r2SCAN run on BaCaN12 (Pm) finished: mean atomic volume = 14.6 A^3/atom
r2SCAN run on KIrSe2 (P-3m1) finished: mean atomic volume = 23.2 A^3/atom
LDA run on MoI6 (R-3), at 8 GPa finished: mean atomic volume = 27.2 A^3/atom
r2SCAN+rVV10 run on HfSeH2 (R-3m), -3% biaxial strain in the (0001) plane finished: mean atomic volume = 12.1 A^3/atom
r2SCAN run on BaPtN (P42/mmc) finished: mean atomic volume = 21.0 A^3/atom
EAM (force field) run on TaWMo4 (Cmmm), -2% biaxial strain in the (010) plane finished: mean atomic volume = 15.7 A^3/atom
rVV10 run on ReWSe2Te2 (P3m1) finished: mean atomic volume = 23.9 A^3/atom
HSE06 run on Nb4TaC2N3 (P-6m2) finished: mean atomic volume = 10.9 A^3/atom
r2SCAN+SOC run on MgZn3Te4 (Amm2) finished: mean atomic volume = 29.9 A^3/atom
PBEsol run on Mg3Y3PdSi2 (P-62m) finished: mean atomic volume = 20.9 A^3/atom
PET-MAD-S 1.6 (machine-learned potential) run on CdSnSSe (R-3m) finished: mean atomic volume = 23.7 A^3/atom
PBEsol run on Pd2NiSn (P4/mmm) finished: mean atomic volume = 14.7 A^3/atom
r2SCAN+rVV10 run on V2BC (Amm2) finished: mean atomic volume = 8.5 A^3/atom
r2SCAN+D4 run on In6NP4As (P3m1) finished: mean atomic volume = 24.2 A^3/atom
MACE-MPA-0 (machine-learned potential) run on Ga3BP4 (P-4m2) finished: mean atomic volume = 18.3 A^3/atom
PET-MAD-S 1.6 (machine-learned potential) run on CaScTaCu2 (I-4m2) (remark: doubtful: it relaxed to a cell whose proportions differ from the given one's by over 8%) finished: mean atomic volume = 20.0 A^3/atom